{"formula": "Ta4IrRhNi16", "sg": "P-1", "xc": "GAM", "remark": "doubtful: it includes the strain energy of another functional's geometry", "mixing energy relative to Ta2RhNi8 and Ta2IrNi8 in the C2/m structure [meV per atom]": -0.204}